Relaxed structures from a DFT study of the reaction SiH2I2* → SiH2I* + I* on Si-terminated tetragonal WSi2(112) precovered with 6.4 Br per nm²

They can include metastable forms and reference structures, such as a clean host or a free molecule. Learned potentials proposed many of the starting structures, and made any amorphous part.

A slab (Br8Si60W24), relaxed in rev-vdW-DF2 with the first 48 atoms held:
92
Lattice="12.8777 0 0 -3.2607 9.6582 0 0 0 27.5" pbc="T T F"
Si 3.079 3.092 6
Si 9.518 3.092 6
Si -0.154 6.311 6
Si 6.285 6.311 6
Si 3.051 9.531 6
Si 9.49 9.531 6
Si 5.51 2.3 6.67
Si 11.949 2.3 6.67
Si 2.276 5.519 6.67
Si 8.715 5.519 6.67
Si -0.957 8.739 6.67
Si 5.482 8.739 6.67
W 1.479 1.485 7.322
W 7.918 1.485 7.322
W 4.685 4.705 7.322
W 11.124 4.705 7.322
W 1.451 7.924 7.322
W 7.89 7.924 7.322
Si 3.887 0.671 7.973
Si 10.326 0.671 7.973
Si 0.654 3.89 7.973
Si 7.093 3.89 7.973
Si 3.86 7.109 7.973
Si 10.299 7.109 7.973
Si 3.085 3.098 8.643
Si 9.524 3.098 8.643
Si -0.148 6.317 8.643
Si 6.29 6.317 8.643
Si 3.057 9.537 8.643
Si 9.496 9.537 8.643
W 5.493 2.283 9.294
W 11.932 2.283 9.294
W 2.26 5.503 9.294
W 8.699 5.503 9.294
W -0.973 8.722 9.294
W 5.465 8.722 9.294
Si 1.462 1.468 9.946
Si 7.901 1.468 9.946
Si 4.668 4.688 9.946
Si 11.107 4.688 9.946
Si 1.435 7.907 9.946
Si 7.874 7.907 9.946
Si 3.893 0.676 10.616
Si 10.332 0.676 10.616
Si 0.66 3.896 10.616
Si 7.099 3.896 10.616
Si 3.866 7.115 10.616
Si 10.304 7.115 10.616
W 3.038 9.541 11.247
W 3.077 3.072 11.288
W 9.515 3.075 11.269
W -0.141 6.311 11.264
W 6.277 6.299 11.259
W 9.484 9.533 11.282
Si 5.447 2.346 11.903
Si 11.945 2.293 11.878
Si 2.288 5.513 11.884
Si 8.663 5.508 11.912
Si -0.947 8.73 11.881
Si 5.404 8.746 11.879
Si 8.067 1.422 12.608
Si 1.471 7.937 12.628
Si 1.507 1.435 12.716
Si 11.122 4.688 12.743
Si 7.945 7.856 12.689
Si 4.722 4.712 12.771
W 0.663 3.923 13.143
W 10.337 7.111 13.125
W 10.412 0.715 13.221
W 3.853 7.127 13.18
W 3.915 0.604 13.275
W 7.15 3.957 13.266
Si 9.589 3.063 13.835
Si -0.136 6.252 13.847
Si 3.006 3.323 13.865
Si 9.554 9.42 13.891
Si 6.239 1.525 14.009
Si 6.001 8.216 14.144
Si -0.528 2.123 14.353
Si 9.133 5.381 14.514
Si 2.275 5.61 14.546
Si 6.002 5.935 14.482
Si -0.814 8.519 14.506
Si 2.756 8.923 14.571
Br 3.388 1.853 15.662
Br 6.827 2.902 15.826
Br 9.736 0.058 15.905
Br 5.607 5.954 16.741
Br 1.943 5.286 16.768
Br 9.342 5.285 16.767
Br -1.083 8.432 16.757
Br 2.639 8.95 16.838
